* Hf3SnCN [P-3m1]: r2SCAN occupation n_2p per C atom 3.3, occupied C 2p band center relative to the Fermi level -3.75 eV, occupation n_2p per N atom 4.1, occupied N 2p band center relative to the Fermi level -5.76 eV
* orthorhombic technetium(VII) oxide [Pbca]: r2SCAN+rVV10 occupation n_4d per Tc atom 4.2, occupied Tc 4d band center relative to the valence band maximum -4.37 eV, occupation n_2p per O atom 4.6, occupied O 2p band center relative to the valence band maximum -2.14 eV
* Ba2ScO3F [P4/nmm]: r2SCAN occupation n_2p per F atom 5.8, occupied F 2p band center relative to the valence band maximum -3.95 eV
* cubic AuAsF6 [Ia-3]: r2SCAN occupation n_2p per F atom 5.5, occupied F 2p band center relative to the valence band maximum -4.62 eV